DFT (r2SCAN) run on RuAl5 [I4/mcm] finished: mean density of states in a window of roughly ±0.4 eV centred on EF = 0.419 states/eV per atom
rev-vdW-DF2+U run on ordered Cd0.2Zn0.8S0.8Se0.2 [R3m] finished: V/N = 21.1 Å³/atom
DFT-LDA run on YTiCu2 [P4/mmm] finished: mean density of states in a window of roughly ±0.2 eV centred on EF = 1.403 states/eV per atom, mean Fermi velocity ⟨vF⟩ = 2.059 10⁵ m/s, maximum spin magnetic moment on a single atom = 0.001 Bohr magnetons
PET-MAD-S 1.6 (machine-learned potential) run on ordered Sn0.5Ge0.5Pb3 [P3m1] finished: C44 = 10.33 GPa, Poisson's ratio (Hill) = 0.337, aggregate compressional wave velocity VP = 2.576 km s⁻¹, transverse sound velocity vt of the polycrystalline aggregate = 1.278 km s⁻¹, elastic-constant Debye temperature TD = 126.6 K
DFT (PBEsol) run on LiN3 [R-3m] finished: V/N = 10.9 Å³/atom
hybrid DFT (HSE06) run on CaAl4 [I4/mmm] finished: mean density of states in a window of roughly ±0.2 eV centred on EF = 0.205 states/eV per atom
DFT-LDA run on CaBiAsO6 [P312] finished: bulk modulus K = 113 GPa
r²SCAN+rVV10 run on Ag2CuIn [I4/mmm] finished: formation energy from the elements = 0.02 eV atom⁻¹
DFT (r2SCAN) run on Ag2HgSnS2Te2 [C2] finished: mean nearest-neighbour (NN) distance of tellurium for a coordination number of 4 = 2.807 Å
rigid-ion Morse (force field) run on MgZnO2 [Pmmn], +3% biaxial strain in the (100) plane, other dimensions held finished: energy relative to the unstrained structure = 20.42 meV/atom, ⟨σ∥⟩ (tension positive) = 10.88 GPa
DFT (PBEsol) run on PbAl2ZrO6 [P-3m1] finished: V/N = 12.1 Å³/atom
hybrid DFT (HSE06) run on ZnSnSbBi [R3m] (remark: doubtful: it includes the strain energy of another functional's geometry) finished: formation energy from the elements = 0.01 eV atom⁻¹
DFT (PBEsol) run on MgYSc2O [P4/mmm] finished: mean density of states in a window of roughly ±0.2 eV centred on EF = 0.699 states/eV per atom, modulus of rigidity (Hill average) = 55.64 GPa, Young's modulus (Voigt–Reuss–Hill average) = 136.5 GPa, C11 = 132.6 GPa, C12 = 67.98 GPa, C13 = 44.82 GPa
evGW@r²SCAN run on YAl3C3 [P63/mmc] finished: calculated bandgap = 0.60 eV
r²SCAN+SOC run on Mg5Y [P4/mmm] finished: formation energy from the elements = -0.05 eV atom⁻¹
hybrid DFT (HSE06) run on V2Al3 [C2/m], +2% uniaxial strain along [001] finished: lowest zone-center optical phonon frequency (negative if imaginary) = 186.8 cm-1